Pb5S2Se3 (Immm), (100) facet, t_film = 8.5 Å by HSEsol -> electron affinity (EA) 3.4 eV
NiCoRu (Pmm2), (010) facet, t_film = 8.9 Å by r²SCAN -> D(E) averaged from about 0.2 eV below to about 0.2 eV above EF 1.172 states/eV per atom, spin polarization P close to the Fermi level -28.51 %, largest local magnetic moment (spin contribution) 2.010 μ_B
WV2HfO10 (P4), neutral native oxygen interstitial, 28-atom supercell by r²SCAN -> maximum host-atom displacement Δr_max 0.712 angstrom
Zr2Ni3Sn2 (R3m), (11-20) surface, 4.3 Å film by PBEsol -> surface energy 1.7 J/m2